Computed values

| formula | space group | method | electron effective mass m* [m₀] |
|---|---|---|---|
| Bi2 Se4 Sr3 Te2 | R-3m, rhombohedral | rVV10 | 0.16 |